First-principles data

When Bi2GeO5 in Cmc2_1, No. 36 is calculated with optB88-vdW (remark: doubtful: it includes the strain energy of another functional's geometry), the formation energy is -1.61 eV/atom.
We ran DFT-HSE06 on LuTi2InC in P4/mmm and found that its elastic constant C33 is 283.9 GPa, its elastic constant C44 is 79.85 GPa, its Poisson's ratio (Hill average) is 0.203, its longitudinal speed of sound in a polycrystal is 5.836 km/s, its transverse speed of sound in a polycrystal is 3.564 km/s and its elastic Debye temperature is 455.5 K.
When Ag3AuSe2 in R32, No. 155 is calculated with DFT-r2SCAN, the density is 7.304 g/cm³, the mean distance to the nearest neighbour is 2.485 Å, the lattice constant a is 7.846 Å, the lattice constant c is 8.680 Å and the mean distance from the Se site to its 4 nearest neighbours is 2.518 Å. Measurements on Ag3AuSe2 (fischesserite, I4132) find a density of 9.05 g/cm³ (calculated from X-ray cell).
We ran HSE12 on Co3Ni2 in I4/mmm, No. 139 and found that its theoretical band gap is 0.00 eV.
We ran MACE-MPA-0 (machine-learned potential) on CdPtSn2O6 in Cmmm (+0.75% uniaxial strain along [001]) and found that its lowest optical phonon at the zone centre (negative if imaginary) is 54.78 cm⁻¹.
When PPd2SiSr in I4mm, No. 107 is calculated with MS1, the density of states within about 0.2 eV of the Fermi level is 0.430 states/eV per atom.
We ran DFT (LDA) on GaMgP in P4/nmm, No. 129 and found that its lowest optical phonon at the zone centre (negative if imaginary) is 56.63 cm⁻¹.
We ran DFT-r2SCAN on AgAsMgO4 in Cmcm, No. 63 (remark: doubtful) and found that its mean lattice thermal conductivity at 300 K is 2.363 W/(m K) and its mean lattice thermal conductivity at 300 K with a single isotope of each element is 2.372 W/(m K).
We ran WC on BiCa2O6Sc in R3, No. 146 and found that its theoretical smallest direct gap is 2.481 eV.
When K2MoBr6 in R-3 is calculated with rVV10, the density of states within about 0.2 eV of the Fermi level is 0.569 states/eV per atom, the spin polarisation near the Fermi level is 100 % and the largest spin moment on one atom is 1.629 μB.
We ran r2SCAN+SOC on AlYZr in P4/nmm, No. 129 and found that its formation energy is -0.32 eV/atom.
When Cu2InSe4Tl in I-4, No. 82 is calculated with DFT-PBEsol, the bulk modulus is 59 GPa.